Relaxed structures from a DFT study of a Ga vacancy near the interface of pseudomorphic In0.5Ga0.5As on InP(001)

They can include metastable forms and reference structures, such as a clean host or a free molecule. Learned potentials proposed many of the starting structures, and made any amorphous part.

A periodic cell (As56Ga23In72P40, charge +3), relaxed in r2SCAN:
191
Lattice="11.8138 0 0 0 11.8138 0 0 0 35.5036" pbc="T T T"
As 4.368 1.553 0.772
As 10.275 1.55 0.774
As 1.527 4.316 0.773
As 7.434 4.315 0.773
As 4.368 7.459 0.773
As 10.275 7.458 0.77
As 1.528 10.222 0.772
As 7.435 10.221 0.773
Ga 2.947 2.93 2.234
Ga 8.853 2.927 2.234
In 5.899 5.883 2.194
In 11.806 5.885 2.192
Ga 2.945 8.837 2.234
Ga 8.853 8.832 2.233
In 5.9 11.791 2.192
In 11.808 11.79 2.195
As 1.6 1.427 3.686
As 7.505 1.426 3.688
As 4.3 4.422 3.687
As 10.208 4.421 3.682
As 1.598 7.334 3.686
As 7.506 7.332 3.687
As 4.301 10.331 3.683
As 10.21 10.323 3.684
In 5.9 2.921 5.115
In 11.81 2.925 5.109
Ga 2.947 5.874 5.148
Ga 8.854 5.867 5.146
In 5.898 8.827 5.108
In 11.809 8.825 5.117
Ga 2.954 11.784 5.147
Ga 8.858 11.774 5.143
As 4.315 1.448 6.617
As 10.228 1.439 6.6
As 1.589 4.385 6.612
As 7.494 4.384 6.614
As 10.225 7.34 6.61
As 4.317 7.353 6.609
As 1.594 10.295 6.607
As 7.491 10.29 6.606
Ga 8.855 2.893 8.035
Ga 2.952 8.82 8.047
Ga 8.847 8.802 8.036
In 0.018 11.789 8.049
Ga 2.954 2.921 8.059
In 0.001 5.861 8.062
In 5.898 5.865 8.056
In 5.914 11.78 8.053
As 7.502 1.439 9.548
As 10.222 4.346 9.525
As 4.312 4.388 9.547
As 1.602 7.342 9.535
As 7.501 7.331 9.543
As 4.318 10.299 9.533
As 10.218 10.292 9.497
As 1.605 1.438 9.556
Ga 8.836 5.793 10.943
In 11.801 8.828 10.939
Ga 8.875 11.748 10.933
In 0.006 2.908 11.008
In 5.904 2.915 11
Ga 2.955 5.869 10.981
In 5.894 8.809 10.978
Ga 2.992 11.791 10.981
As 10.263 7.259 12.394
As 1.613 10.262 12.44
As 4.343 1.431 12.507
As 10.173 1.401 12.5
As 1.597 4.404 12.476
As 7.491 4.377 12.503
As 4.321 7.334 12.475
As 7.497 10.341 12.476
Ga 8.584 8.499 13.574
In 0.278 0.221 13.738
Ga 2.991 2.961 13.912
Ga 2.994 8.835 13.91
Ga 8.86 2.918 13.961
In 11.808 5.833 13.966
In 5.9 5.87 13.958
In 5.915 11.78 14.017
As 4.322 4.39 15.435
As 10.212 4.367 15.425
As 1.609 7.375 15.358
As 7.507 7.405 15.433
As 4.297 10.287 15.422
As 1.638 1.543 15.477
As 7.498 1.489 15.517
Ga 8.87 5.874 16.832
As 8.988 11.758 16.821
Ga 2.967 5.895 16.867
In 5.919 8.898 16.928
Ga 2.986 11.808 16.854
In 5.883 2.977 17.013
In 11.791 2.956 16.958
In 0.265 8.636 17.163
As 4.358 7.323 18.341
As 10.209 7.313 18.331
As 7.451 10.542 18.346
As 4.317 1.4 18.371
As 10.177 1.424 18.396
As 1.517 4.553 18.356
As 7.424 4.594 18.358
As 1.532 10.512 18.365
In 2.954 8.883 19.948
In 8.852 8.919 19.944
In 11.755 0.014 20.008
In 5.869 0.087 20.01
In 2.916 2.987 19.95
In 8.77 3.033 19.982
In 11.795 5.934 19.984
In 5.871 5.952 19.992
P 1.427 1.524 21.406
P 4.419 4.43 21.414
P 10.325 4.441 21.414
P 1.455 7.432 21.408
P 7.357 7.454 21.398
P 4.434 10.344 21.409
P 10.323 10.33 21.445
P 7.354 1.533 21.454
In 2.924 0.024 22.889
In 8.839 0.022 22.925
In 11.789 2.979 22.944
In 2.936 5.925 22.897
In 8.837 5.946 22.894
In 5.89 8.885 22.945
In 5.873 2.987 22.962
In 11.807 8.869 22.953
P 4.394 1.485 24.37
P 10.315 1.493 24.378
P 1.465 4.457 24.368
P 7.375 4.469 24.368
P 4.407 7.394 24.365
P 10.314 7.393 24.374
P 1.471 10.364 24.369
P 7.368 10.363 24.381
In 5.88 0.018 25.869
In 11.798 0.015 25.867
In 2.929 2.969 25.868
In 8.838 2.976 25.867
In 5.888 5.926 25.867
In 11.795 5.918 25.868
In 2.938 8.874 25.866
In 8.842 8.875 25.871
P 1.46 1.487 27.324
P 7.364 1.491 27.318
P 4.416 4.441 27.318
P 10.323 4.441 27.323
P 1.461 7.394 27.318
P 7.367 7.394 27.323
P 4.415 10.347 27.324
P 10.326 10.348 27.321
In 2.936 0.006 28.811
In 8.842 0.009 28.805
In 5.888 2.962 28.808
In 11.796 2.959 28.81
In 2.937 5.914 28.807
In 8.844 5.914 28.811
In 5.891 8.868 28.81
In 11.799 8.866 28.807
P 4.412 1.487 30.27
P 10.317 1.486 30.27
P 1.47 4.424 30.269
P 7.376 4.423 30.27
P 4.412 7.393 30.269
P 10.32 7.394 30.27
P 1.47 10.33 30.271
P 7.378 10.332 30.269
In 5.892 5.905 31.728
In 11.8 5.904 31.728
In 5.893 11.812 31.728
In 11.799 11.811 31.727
In 2.939 2.952 31.77
In 8.845 2.95 31.77
In 2.94 8.857 31.77
In 8.847 8.859 31.769
P 1.46 1.445 33.22
P 7.368 1.445 33.221
P 4.426 4.447 33.221
P 10.333 4.446 33.22
P 1.461 7.352 33.221
P 7.368 7.353 33.22
P 4.427 10.354 33.22
P 10.333 10.354 33.22
In 5.895 2.942 34.665
In 11.801 2.942 34.666
In 2.941 5.895 34.721
In 8.847 5.894 34.719
In 5.895 8.849 34.666
In 11.802 8.849 34.665
In 2.941 11.802 34.719
In 8.848 11.801 34.721

A periodic cell (As56Ga23In72P40, charge +3), relaxed in r2SCAN:
191
Lattice="11.8138 0 0 0 11.8138 0 0 0 35.5036" pbc="T T T"
As 4.364 1.553 0.776
As 10.27 1.553 0.775
As 1.523 4.318 0.775
As 7.429 4.317 0.775
As 4.363 7.46 0.775
As 10.271 7.46 0.776
As 1.522 10.225 0.775
As 7.429 10.224 0.774
Ga 2.939 2.932 2.241
Ga 8.846 2.93 2.241
In 5.891 5.884 2.203
In 11.799 5.883 2.204
Ga 2.939 8.838 2.241
Ga 8.845 8.838 2.241
In 5.892 11.79 2.203
In 11.797 11.791 2.204
As 1.587 1.434 3.687
As 7.495 1.431 3.688
As 4.289 4.426 3.689
As 10.197 4.423 3.689
As 1.588 7.34 3.688
As 7.494 7.339 3.687
As 4.289 10.332 3.689
As 10.194 10.332 3.689
In 5.888 2.923 5.119
In 11.797 2.924 5.124
In 5.887 8.83 5.121
In 11.793 8.832 5.119
Ga 2.935 5.88 5.156
Ga 8.841 5.877 5.152
Ga 2.933 11.786 5.152
Ga 8.84 11.783 5.158
As 10.207 1.449 6.615
As 4.298 1.452 6.61
As 1.57 4.396 6.614
As 7.476 4.394 6.608
As 4.299 7.358 6.615
As 10.205 7.356 6.609
As 1.567 10.303 6.608
As 7.473 10.298 6.617
Ga 8.839 2.921 8.05
Ga 2.935 2.921 8.053
In 5.885 5.868 8.062
In 11.791 5.875 8.063
Ga 2.926 8.829 8.05
Ga 8.835 8.816 8.053
In 5.875 11.776 8.062
In 11.793 11.777 8.066
As 1.578 1.446 9.537
As 7.478 1.443 9.528
As 4.288 4.393 9.542
As 10.195 4.393 9.538
As 7.483 7.336 9.544
As 1.573 7.352 9.537
As 4.274 10.301 9.54
As 10.194 10.288 9.533
In 5.89 2.917 10.979
In 11.801 2.928 10.976
Ga 2.932 5.877 10.977
Ga 8.838 5.855 10.989
In 5.865 8.807 10.966
In 11.787 8.818 10.986
Ga 2.921 11.781 10.985
Ga 8.83 11.769 10.955
As 10.205 1.422 12.433
As 7.455 10.299 12.432
As 4.303 1.434 12.468
As 1.567 4.41 12.469
As 7.474 4.378 12.489
As 4.29 7.336 12.471
As 10.199 7.335 12.481
As 1.548 10.308 12.475
Ga 2.957 2.941 13.872
Ga 8.845 2.859 13.873
In 5.876 5.858 13.932
In 11.794 5.871 13.947
Ga 2.907 8.813 13.883
Ga 8.769 8.799 13.861
In 5.845 11.71 13.915
In 11.76 11.783 13.924
As 1.597 1.438 15.369
As 7.481 1.378 15.392
As 10.138 4.347 15.411
As 4.3 4.362 15.409
As 1.566 7.387 15.409
As 7.48 7.352 15.392
As 4.238 10.268 15.399
As 10.124 10.276 15.381
In 0.258 3.212 16.662
Ga 2.986 5.926 16.827
Ga 8.856 5.909 16.847
In 5.894 8.846 16.825
Ga 2.958 11.808 16.841
As 8.991 0.073 16.903
In 5.893 2.887 16.891
In 11.763 8.835 16.89
As 7.463 10.448 18.236
As 4.35 1.359 18.335
As 7.43 4.497 18.3
As 4.385 7.31 18.324
As 10.258 7.268 18.334
As 1.492 10.44 18.293
As 1.59 4.575 18.392
In 5.922 0.007 19.913
In 3.002 2.957 19.911
In 2.958 8.865 19.898
In 8.863 8.869 19.864
In 5.895 5.923 19.955
In 0.006 5.956 19.959
In 8.642 3.238 20.197
In 0.255 11.614 20.222
P 7.379 1.466 21.417
P 1.505 1.563 21.447
P 4.45 4.419 21.409
P 1.482 7.428 21.405
P 7.383 7.431 21.374
P 4.461 10.323 21.368
P 10.302 10.321 21.409
P 10.407 4.455 21.457
In 8.871 0.012 22.945
In 5.899 2.973 22.948
In 2.961 5.92 22.889
In 8.854 5.968 22.912
In 0.016 8.861 22.942
In 5.907 8.864 22.914
In 3.008 11.811 22.903
In 0.004 2.957 23.002
P 4.441 1.479 24.38
P 10.335 1.473 24.401
P 1.5 4.458 24.379
P 7.402 4.454 24.357
P 4.432 7.386 24.357
P 10.341 7.401 24.381
P 7.382 10.341 24.365
P 1.498 10.36 24.354
In 2.958 2.963 25.879
In 8.854 2.971 25.882
In 0.007 5.915 25.878
In 5.907 5.915 25.862
In 2.959 8.862 25.861
In 8.855 8.874 25.881
In 0.018 11.809 25.881
In 5.915 11.811 25.879
P 1.483 1.48 27.324
P 7.383 1.482 27.323
P 4.44 4.437 27.321
P 10.341 4.439 27.324
P 1.481 7.393 27.321
P 7.382 7.384 27.319
P 4.431 10.337 27.32
P 10.344 10.34 27.324
In 8.861 0.002 28.817
In 0 2.953 28.815
In 5.904 2.953 28.819
In 2.954 5.908 28.814
In 8.857 5.908 28.819
In 0 8.857 28.819
In 5.904 8.857 28.814
In 2.955 11.811 28.819
P 4.423 1.482 30.273
P 10.331 1.484 30.272
P 1.482 4.42 30.269
P 7.388 4.419 30.273
P 4.423 7.389 30.272
P 10.329 7.389 30.273
P 1.481 10.326 30.273
P 7.388 10.326 30.267
In 5.9 5.898 31.737
In 11.807 5.898 31.736
In 5.902 11.804 31.735
In 11.807 11.806 31.737
In 2.946 2.946 31.779
In 8.854 2.946 31.78
In 2.947 8.852 31.779
In 8.853 8.853 31.778
P 1.464 1.443 33.222
P 7.371 1.442 33.222
P 4.429 4.444 33.223
P 10.337 4.444 33.223
P 1.464 7.349 33.222
P 7.371 7.35 33.222
P 4.43 10.351 33.222
P 10.336 10.351 33.222
In 5.896 2.938 34.675
In 11.803 2.938 34.675
In 2.942 5.892 34.729
In 8.849 5.892 34.73
In 5.896 8.845 34.674
In 11.803 8.845 34.675
In 2.943 11.799 34.73
In 8.849 11.799 34.729

A periodic cell (As56Ga23In72P40, charge +3), relaxed in r2SCAN:
191
Lattice="11.8138 0 0 0 11.8138 0 0 0 35.5036" pbc="T T T"
As 4.354 1.571 0.776
As 10.259 1.573 0.777
As 1.515 4.336 0.777
As 7.424 4.335 0.774
As 4.353 7.479 0.776
As 10.261 7.479 0.776
As 1.516 10.241 0.775
As 7.423 10.245 0.781
In 5.891 0.011 2.219
In 11.798 0.005 2.211
In 5.894 5.913 2.209
In 11.8 5.915 2.215
Ga 2.938 2.96 2.256
Ga 8.844 2.964 2.257
Ga 2.938 8.868 2.257
Ga 8.847 8.869 2.257
As 1.581 1.468 3.698
As 7.487 1.48 3.708
As 4.284 4.469 3.699
As 10.188 4.471 3.703
As 1.581 7.38 3.706
As 7.489 7.377 3.698
As 4.28 10.376 3.703
As 10.192 10.376 3.704
In 11.796 2.972 5.144
In 5.89 8.881 5.145
Ga 2.93 0.021 5.192
Ga 8.841 0.026 5.188
In 5.889 2.989 5.16
Ga 2.94 5.929 5.189
Ga 8.841 5.934 5.191
In 11.799 8.885 5.158
As 4.292 1.514 6.635
As 10.203 1.516 6.639
As 1.563 4.451 6.629
As 4.296 7.425 6.638
As 10.196 7.427 6.643
As 7.468 10.365 6.631
As 7.464 4.478 6.653
As 1.562 10.365 6.652
In 5.877 0.029 8.105
In 11.783 0.035 8.123
Ga 2.93 2.99 8.097
Ga 8.836 2.996 8.094
In 11.799 5.943 8.097
In 5.894 5.98 8.137
Ga 2.941 8.896 8.111
Ga 8.837 8.913 8.103
As 1.581 1.511 9.579
As 7.481 1.513 9.556
As 4.285 4.474 9.557
As 10.184 4.484 9.563
As 1.569 7.429 9.566
As 7.452 7.516 9.611
As 4.287 10.379 9.592
As 10.177 10.381 9.595
Ga 8.782 0.023 11.049
In 5.854 2.956 11.004
In 11.797 3.005 11.009
Ga 2.934 5.954 11.018
Ga 8.845 6.019 10.99
In 11.794 8.902 11.04
Ga 2.936 0.031 11.063
In 5.898 9.013 11.157
As 7.422 4.542 12.41
As 4.307 1.501 12.518
As 10.21 1.464 12.499
As 1.546 4.497 12.473
As 4.302 7.418 12.492
As 10.184 7.455 12.52
As 1.552 10.377 12.526
As 7.412 10.576 12.699
Ga 9.101 3.296 13.603
Ga 2.924 3.008 13.888
Ga 2.966 8.901 13.945
In 5.859 5.947 14.006
In 11.809 5.977 13.975
Ga 8.789 8.932 13.964
In 0 0.039 14.052
In 5.957 0.418 14.335
As 1.654 1.501 15.424
As 4.31 4.365 15.394
As 10.225 4.403 15.422
As 1.631 7.409 15.425
As 7.5 7.409 15.424
As 4.351 10.365 15.397
As 10.238 10.279 15.507
In 5.951 2.554 16.484
In 0 2.874 16.889
Ga 8.783 5.833 16.852
Ga 2.963 5.851 16.855
In 5.884 8.855 16.894
Ga 2.966 11.749 16.883
As 8.78 11.797 16.858
In 0.022 8.76 16.999
As 7.356 4.255 18.101
As 10.299 1.244 18.35
As 4.416 1.338 18.277
As 1.53 4.461 18.32
As 4.389 7.231 18.319
As 10.257 7.161 18.327
As 7.523 10.331 18.386
As 1.562 10.358 18.354
In 8.806 2.886 19.842
In 5.924 5.724 19.828
In 2.981 2.888 19.868
In 2.979 8.775 19.921
In 5.911 11.783 19.938
In 0.007 5.819 19.966
In 8.924 8.714 19.965
In 0.043 11.681 20.008
P 10.322 4.305 21.349
P 7.354 7.255 21.329
P 1.492 1.439 21.371
P 7.384 1.439 21.389
P 4.444 4.337 21.366
P 1.469 7.336 21.39
P 4.468 10.247 21.373
P 10.345 10.23 21.427
In 8.858 5.813 22.846
In 5.906 2.891 22.898
In 11.811 2.877 22.884
In 2.962 5.836 22.853
In 0.017 8.779 22.933
In 5.921 8.754 22.866
In 2.973 11.745 22.852
In 8.853 11.751 22.877
P 4.425 1.41 24.34
P 10.333 1.407 24.343
P 1.475 4.372 24.325
P 7.385 4.373 24.346
P 4.425 7.311 24.335
P 10.319 7.295 24.335
P 1.494 10.289 24.343
P 7.38 10.258 24.325
In 2.948 2.896 25.825
In 8.862 2.895 25.834
In 0 5.842 25.828
In 5.907 5.85 25.832
In 2.962 8.802 25.831
In 8.86 8.795 25.827
In 5.907 11.744 25.821
In 0.005 11.757 25.833
P 1.47 1.43 27.299
P 7.374 1.419 27.29
P 4.421 4.381 27.293
P 10.333 4.38 27.3
P 1.469 7.333 27.29
P 7.375 7.334 27.299
P 4.428 10.288 27.299
P 10.333 10.284 27.29
In 5.902 2.907 28.775
In 11.811 2.91 28.786
In 2.949 5.864 28.781
In 8.857 5.864 28.784
In 5.905 8.817 28.785
In 11.811 8.816 28.779
In 2.951 11.771 28.784
In 8.858 11.768 28.779
P 10.32 1.448 30.253
P 4.415 1.451 30.254
P 1.473 4.389 30.255
P 7.377 4.386 30.251
P 4.413 7.357 30.254
P 10.322 7.358 30.254
P 1.472 10.294 30.253
P 7.381 10.296 30.255
In 5.9 5.879 31.714
In 11.807 5.88 31.715
In 5.901 11.786 31.714
In 11.807 11.786 31.715
In 2.947 2.926 31.756
In 8.852 2.925 31.754
In 2.946 8.833 31.756
In 8.854 8.833 31.756
P 1.456 1.435 33.214
P 7.364 1.435 33.214
P 4.423 4.436 33.215
P 10.329 4.435 33.212
P 1.457 7.342 33.214
P 7.363 7.343 33.214
P 4.423 10.342 33.213
P 10.33 10.343 33.215
In 5.897 2.941 34.668
In 11.803 2.942 34.668
In 2.943 5.896 34.72
In 8.851 5.896 34.718
In 11.804 8.848 34.668
In 5.897 8.851 34.67
In 2.944 11.802 34.719
In 8.85 11.803 34.721

A periodic cell (As56Ga23In72P40, charge +1), relaxed in r2SCAN:
191
Lattice="11.8138 0 0 0 11.8138 0 0 0 35.5036" pbc="T T T"
As 4.378 1.573 0.772
As 10.285 1.573 0.772
As 1.537 4.34 0.771
As 7.444 4.339 0.772
As 4.378 7.48 0.772
As 10.286 7.48 0.772
As 1.536 10.247 0.772
As 7.444 10.246 0.77
Ga 2.948 2.948 2.248
Ga 8.857 2.946 2.248
In 5.901 5.899 2.211
In 11.808 5.897 2.213
Ga 2.949 8.854 2.247
Ga 8.855 8.854 2.246
In 5.901 11.804 2.211
In 11.807 11.806 2.212
As 1.593 1.449 3.7
As 7.503 1.445 3.698
As 4.298 4.438 3.7
As 10.206 4.434 3.703
As 1.596 7.355 3.699
As 7.502 7.355 3.699
As 4.298 10.343 3.701
As 10.203 10.344 3.699
In 5.892 2.931 5.144
In 11.797 8.839 5.145
In 11.797 2.929 5.157
Ga 2.939 5.889 5.179
Ga 8.845 5.887 5.176
In 5.89 8.837 5.152
Ga 2.938 11.796 5.176
Ga 8.845 11.793 5.18
As 10.205 1.449 6.646
As 4.302 1.457 6.634
As 1.575 4.406 6.639
As 7.478 4.402 6.633
As 4.302 7.361 6.644
As 10.21 7.361 6.634
As 1.569 10.312 6.632
As 7.478 10.308 6.641
Ga 2.934 2.924 8.094
Ga 8.83 2.922 8.096
In 5.883 5.865 8.11
In 11.789 5.877 8.107
Ga 2.921 8.832 8.092
Ga 8.837 8.822 8.094
In 5.878 11.781 8.106
In 11.789 11.772 8.115
As 1.569 1.452 9.57
As 7.463 1.45 9.581
As 4.288 4.385 9.587
As 10.195 4.386 9.571
As 7.486 7.336 9.577
As 1.567 7.356 9.58
As 4.27 10.306 9.573
As 10.195 10.278 9.583
In 11.79 2.92 11.043
Ga 8.837 5.845 11.039
Ga 2.919 5.866 11.031
In 5.86 8.804 11.008
Ga 2.908 11.782 11.035
Ga 8.832 11.774 11.013
In 5.86 2.901 11.074
In 11.77 8.793 11.069
As 10.201 1.418 12.495
As 1.552 4.406 12.526
As 7.483 4.369 12.536
As 4.284 7.329 12.502
As 1.533 10.317 12.517
As 7.451 10.295 12.465
As 4.236 1.435 12.551
As 10.209 7.271 12.552
Ga 2.898 8.811 13.922
Ga 8.772 8.774 13.887
In 11.791 0.001 14.016
Ga 2.861 2.925 14.014
Ga 8.877 2.89 13.973
In 5.868 5.846 13.977
In 5.827 11.708 13.95
In 11.779 5.787 14.09
As 7.457 1.385 15.4
As 4.293 4.355 15.45
As 7.481 7.337 15.417
As 1.558 7.389 15.442
As 10.128 10.247 15.377
As 4.23 10.262 15.422
As 1.459 1.516 15.565
As 10.226 4.222 15.579
Ga 8.864 5.853 16.845
Ga 2.903 11.802 16.842
As 8.957 0.034 16.881
In 5.906 2.899 16.949
Ga 2.934 5.884 16.86
In 5.861 8.805 16.855
In 11.781 8.861 16.943
In 11.611 2.707 17.372
As 7.433 10.423 18.227
As 4.324 1.369 18.342
As 1.518 4.511 18.339
As 7.511 4.45 18.345
As 10.262 7.261 18.336
As 1.44 10.526 18.345
As 4.352 7.282 18.35
In 11.734 0.392 19.759
In 5.962 0.066 19.897
In 2.991 3.026 19.911
In 9.118 2.965 19.851
In 5.97 5.922 19.94
In 0.068 5.96 19.947
In 2.946 8.943 19.884
In 8.924 8.929 19.857
P 10.402 10.502 21.236
P 7.504 1.549 21.289
P 7.423 7.475 21.347
P 4.494 10.366 21.344
P 1.505 1.572 21.389
P 4.492 4.459 21.393
P 10.424 4.479 21.419
P 1.509 7.477 21.389
In 3 0.044 22.82
In 8.905 0.04 22.824
In 6.001 2.999 22.841
In 8.893 5.983 22.842
In 0.029 8.999 22.807
In 0.06 3.008 22.924
In 2.995 5.964 22.852
In 5.94 8.904 22.872
P 4.493 1.52 24.289
P 10.363 1.51 24.329
P 7.441 4.489 24.321
P 4.466 7.428 24.333
P 10.383 7.48 24.282
P 1.521 10.408 24.315
P 7.429 10.392 24.311
P 1.535 4.501 24.351
In 0.035 0.049 25.816
In 5.944 0.044 25.803
In 3.015 2.994 25.803
In 8.901 2.997 25.817
In 5.943 5.945 25.814
In 0.03 5.986 25.795
In 2.98 8.908 25.808
In 8.896 8.91 25.806
P 1.522 1.522 27.274
P 7.415 1.518 27.281
P 4.473 4.469 27.288
P 10.377 4.49 27.269
P 1.507 7.434 27.285
P 7.42 7.426 27.276
P 4.465 10.382 27.275
P 10.373 10.379 27.284
In 2.981 0.034 28.769
In 8.886 0.035 28.769
In 0.033 2.997 28.754
In 5.937 2.983 28.774
In 2.978 5.94 28.766
In 8.887 5.942 28.769
In 0.023 8.897 28.774
In 5.932 8.894 28.762
P 4.45 1.514 30.245
P 10.362 1.522 30.232
P 1.508 4.454 30.241
P 7.418 4.453 30.243
P 4.45 7.422 30.238
P 10.356 7.422 30.245
P 1.509 10.362 30.243
P 7.413 10.359 30.239
In 0.016 0.026 31.703
In 5.923 0.019 31.707
In 2.969 2.974 31.747
In 8.881 2.974 31.745
In 0.016 5.927 31.707
In 5.923 5.928 31.705
In 2.97 8.881 31.746
In 8.875 8.882 31.747
P 1.485 1.472 33.206
P 7.395 1.471 33.203
P 4.452 4.471 33.205
P 10.359 4.471 33.207
P 1.486 7.378 33.205
P 7.392 7.377 33.205
P 4.451 10.377 33.206
P 10.359 10.38 33.203
In 2.958 0.007 34.716
In 8.866 0.007 34.715
In 0.005 2.96 34.665
In 5.913 2.959 34.663
In 2.959 5.914 34.716
In 8.865 5.914 34.716
In 0.005 8.868 34.662
In 5.911 8.866 34.663

A periodic cell (As56Ga23In72P40, net moment 1 μB), relaxed in r2SCAN:
191
Lattice="11.8138 0 0 0 11.8138 0 0 0 35.5036" pbc="T T T"
As 4.36 1.592 0.776
As 10.265 1.593 0.779
As 1.517 4.36 0.778
As 7.425 4.361 0.774
As 4.36 7.499 0.777
As 10.267 7.499 0.777
As 1.519 10.266 0.775
As 7.424 10.269 0.78
In 5.893 0.032 2.226
In 11.8 0.025 2.22
In 5.893 5.934 2.22
In 11.799 5.934 2.224
Ga 2.938 2.981 2.255
Ga 8.843 2.985 2.255
Ga 2.938 8.889 2.255
Ga 8.847 8.889 2.256
As 1.58 1.494 3.703
As 7.482 1.508 3.712
As 4.282 4.484 3.705
As 10.186 4.486 3.707
As 1.579 7.405 3.708
As 7.487 7.403 3.704
As 4.28 10.392 3.705
As 10.19 10.391 3.708
Ga 2.928 0.041 5.189
Ga 8.836 0.049 5.185
In 5.88 3.006 5.177
In 11.788 2.99 5.157
Ga 2.932 5.949 5.187
Ga 8.835 5.951 5.191
In 5.886 8.903 5.158
In 11.791 8.902 5.169
As 4.281 1.526 6.648
As 10.194 1.529 6.646
As 1.555 4.476 6.634
As 4.291 7.437 6.641
As 7.462 10.396 6.636
As 7.46 4.497 6.66
As 10.189 7.438 6.651
As 1.556 10.39 6.652
In 5.878 0.059 8.125
In 11.778 0.057 8.134
Ga 2.906 3.004 8.106
Ga 8.822 3.008 8.108
In 5.884 5.997 8.148
In 11.781 5.951 8.115
Ga 2.93 8.916 8.105
Ga 8.825 8.933 8.104
As 1.54 1.548 9.603
As 7.476 1.535 9.587
As 4.274 4.481 9.556
As 10.171 4.489 9.581
As 1.557 7.45 9.564
As 7.453 7.526 9.612
As 4.277 10.395 9.587
As 10.172 10.394 9.598
Ga 2.916 0.058 11.046
In 5.859 3.011 11.037
Ga 2.918 5.965 11.008
Ga 8.821 6.009 11.016
Ga 8.821 0.059 11.079
In 11.721 2.999 11.088
In 11.783 8.917 11.051
In 5.889 9.023 11.143
As 7.447 4.543 12.45
As 4.301 1.504 12.502
As 1.539 4.506 12.472
As 4.277 7.443 12.476
As 10.182 7.456 12.526
As 1.54 10.406 12.525
As 10.11 1.533 12.594
As 7.433 10.556 12.676
Ga 2.93 3.021 13.878
Ga 2.942 8.912 13.938
In 11.774 0.08 14.018
Ga 8.656 3.041 14.01
In 5.849 5.965 13.956
In 11.785 5.956 13.985
Ga 8.794 8.93 13.974
In 5.947 0.366 14.271
As 1.645 1.516 15.411
As 4.351 4.358 15.378
As 10.205 4.398 15.397
As 1.638 7.399 15.411
As 7.511 7.395 15.421
As 4.34 10.353 15.387
As 10.254 10.288 15.51
In 6.168 2.573 16.259
As 8.799 0.013 16.843
Ga 8.853 5.843 16.848
Ga 2.999 5.85 16.819
In 11.811 2.926 16.861
In 5.909 8.866 16.866
Ga 3.009 11.805 16.859
In 0.064 8.788 16.977
As 7.394 4.278 18.082
As 4.532 1.419 18.166
As 10.334 1.264 18.348
As 1.569 4.469 18.308
As 4.414 7.24 18.303
As 10.296 7.2 18.331
As 1.612 10.393 18.339
As 7.54 10.345 18.376
In 3.055 2.885 19.794
In 8.834 2.908 19.808
In 5.955 5.733 19.791
In 5.923 0.013 19.873
In 0.045 5.837 19.93
In 8.943 8.748 19.937
In 3.011 8.797 19.886
In 0.077 11.708 19.975
P 1.545 1.462 21.34
P 10.357 4.324 21.334
P 4.473 4.351 21.347
P 7.383 7.27 21.314
P 4.503 10.277 21.345
P 7.408 1.456 21.368
P 1.502 7.358 21.376
P 10.377 10.256 21.416
In 0.04 2.895 22.842
In 8.889 5.832 22.816
In 2.994 5.853 22.818
In 5.951 8.779 22.83
In 3.006 11.765 22.819
In 8.88 11.775 22.843
In 5.936 2.91 22.867
In 0.043 8.801 22.902
P 4.454 1.428 24.327
P 10.366 1.431 24.321
P 1.506 4.393 24.31
P 7.414 4.392 24.331
P 4.454 7.334 24.315
P 10.347 7.316 24.321
P 1.524 10.311 24.326
P 7.409 10.281 24.309
In 2.975 2.916 25.802
In 8.891 2.914 25.808
In 0.026 5.86 25.804
In 5.933 5.872 25.806
In 2.988 8.822 25.806
In 8.885 8.816 25.803
In 0.031 11.777 25.807
In 5.933 11.763 25.799
P 7.4 1.441 27.277
P 1.492 1.451 27.286
P 4.446 4.403 27.28
P 10.356 4.401 27.288
P 1.493 7.354 27.277
P 7.398 7.356 27.287
P 4.45 10.308 27.288
P 10.357 10.306 27.277
In 0.017 2.929 28.771
In 5.924 2.927 28.759
In 2.97 5.884 28.766
In 8.877 5.884 28.77
In 0.018 8.835 28.763
In 5.925 8.837 28.771
In 2.971 11.791 28.769
In 8.879 11.787 28.765
P 4.433 1.473 30.244
P 10.338 1.47 30.245
P 1.49 4.411 30.246
P 7.394 4.407 30.242
P 4.431 7.378 30.245
P 10.34 7.38 30.245
P 1.489 10.316 30.244
P 7.398 10.318 30.246
In 2.962 2.947 31.749
In 8.867 2.945 31.748
In 0.008 5.9 31.709
In 5.914 5.898 31.708
In 2.96 8.853 31.75
In 0.007 11.805 31.709
In 5.915 11.807 31.709
In 8.869 8.853 31.75
P 1.468 1.458 33.209
P 7.375 1.457 33.21
P 4.434 4.457 33.21
P 10.34 4.457 33.208
P 1.468 7.364 33.21
P 7.374 7.365 33.209
P 4.434 10.364 33.209
P 10.341 10.364 33.211
In 2.952 0.009 34.721
In 8.858 0.01 34.723
In 5.904 2.962 34.669
In 11.811 2.962 34.67
In 2.951 5.916 34.722
In 8.859 5.917 34.72
In 5.905 8.87 34.671
In 11.812 8.868 34.67
